crystal, symmetry, functional, theoretical smallest direct gap [eV]
Li3AcAs2, "P-3m1, No. 164", WC, 0.809
CsLaCdSe3, Cmcm, HSE06, 3.051